DFT results

formula & symmetry & case & method & remark & defect formation enthalpy ΔHf [eV] \\
\hline
Mn2Fe3Co2Ni3 & Pm & neutral Mn vacancy (next to 2 Co, 1 Fe, 3 Mn and 6 Ni), 30-atom cell, from the pure elements & r²SCAN & doubtful: it includes the strain energy of another functional's geometry & 0.46 \\